Formula  System  Method  Remark  Result
the gas-phase dissociative ionization e⁻ + BMe2(dmp) → BMe(dmp) + CH3⁺ + 2 e⁻  dmp: 3-dimethylaminopropyl  B2GP-PLYP-D3(BJ)//ωB97X-D3(BJ)  not checked against measurements  thermochemical threshold at 0 K 13.74 eV
gaseous V(NtBu)Br3  name: tribromo(tert-butylimido)vanadium  ωB97M-V//ωB97X-D3(BJ)  -  ΔE for cation relaxation from the neutral equilibrium structure -0.28 eV; energy of the optimised anion relative to the vertically formed anion -0.51 eV
m-zirconia  tantalum at the zirconium position neighboring germanium at the zirconium position, 0 charge state, S = 1/2, symmetry close to C1  HSE06  this charge is never the stable one  net unpaired spin on all germanium atoms combined 0.49 electrons; net unpaired spin on all oxygen atoms combined 0.46 electrons; net unpaired spin on all tantalum atoms combined 0.01 electrons; net unpaired spin on all zirconium atoms combined 0.05 electrons
the reaction Zn(C2H5)2* → Zn(C2H5)* + C2H5* on Ir(111) precovered with 3.1 acac per nm²  1.61 nm² cell, acac: acetylacetonate  RPBE//rev-vdW-DF2  the layer has a lower arrangement that the search missed; the layer rearranges into a higher form than its reference, and a lower one may exist; the search may have missed a lower arrangement of the layer; getting through the layer probably has a higher barrier; it binds differently on the clean surface; the clean surface's cell may differ in width  ETS(covered) − ETS(clean), both relative to the gas phase 2.42 eV
gas-phase ion-pair dissociation e⁻ + OsOCl4 → OsOCl3⁺ + Cl⁻ + e⁻  -  CCSD(T)//ωB97X-D3(BJ)  not checked against measurements; some of this molecule's thresholds have a large triples correction  thermochemical threshold at 0 K 8.12 eV
Si substituting for Cu at the coincidence interface of Al-terminated θ-CuAl2(001) with Ti(0001)  one solute atom per 1.08 nm², with Ti strained 0.1% and -3.6% to fit a 3:15 surface-cell match at 15° rotation  PBEsol  not checked against measurements; an idealized interface, with no sites tried inside the Ti; the partner has distorted; the interface was relaxed in a higher electronic state; the solute relaxes over 1 Å off that site  segregation energy at the most stable site, relative to a substitutional site in bulk CuAl2 (negative = favorable segregation) -1.05 eV
indium gallium oxide (amorphous, 1 In per 5 Ga)  Ga atom (bonded to 5 O; to 4 O without the defect; 3.55 Å from the defect) at an O vacancy holding two H (charge 0; as two H on metals; the missing O was bonded to 1 In and 2 Ga; nearest metals Ga at 2.0 Å, In at 2.0 Å, Ga at 2.4 Å, Ga at 3.0 Å and Ga at 3.2 Å)  HSE06 on r2SCAN geometries  such values missed their lab check; a learned potential made the glass  C_Q(⁷¹Ga) 11.5 MHz
lone Co ad-atom on Ta(100)  -  r2SCAN+rVV10  -  shortest distance to an Ta atom at the most stable adsorption site 2.53 Å; adsorption height at the most stable site, measured from the clean surface's topmost atom 1.38 Å; atoms-in-molecules (AIM) charge at the lowest-energy site -0.87 e; abs(μ_spin) on the adatom (Hirshfeld, lowest site) 1.38 Bohr magnetons